DFT results

hexagonal MnGa2Al6 (P-62m) (P-62m-ordered, unlike-pair fraction 67%) was studied in HISS (remark: not the ground state; doubtful: it includes the strain energy of another functional's geometry), where its E_rel (reference: P-62m ordering, 0% unlike pairs) equals 156.5 meV per atom.